Calculated properties

Crystal  Space group  Method  Remark  Highest zone-center phonon [cm-1]
Zr3TiP2Se4  Pm  r2SCAN+D3(BJ)  without LO-TO splitting  385